Calculated properties

Compound; Space group; System; Functional; Result
InAl7PAs7; Cm, No. 8; neutral In antisite on the Al site (In_Al) (site 2 of 5), vs. pure elements, 32 atoms/cell; GGA-PBEsol; formation enthalpy 0.66 eV
Pb4SeTe3; Pm; Sb substituting for Pb (site 3 of 4), 1 in 16; r²SCAN; "lattice constant a 7.708 angstrom; b-axis length 4.469 angstrom; c-axis length 8.028 angstrom; average distance from the impurity site to the 6 nearest atoms 3.163 angstrom; volumetric strain based on volume per atom -0.501 %"
BaSeS; Cmcm, No. 63; free-standing 2D crystal, layer number N = 1; HSEsol; calculated direct band gap 2.359 eV
Sc3RuAg2; P4/mmm, No. 123; -; r²SCAN; volume per atom 18.7 Å³ per atom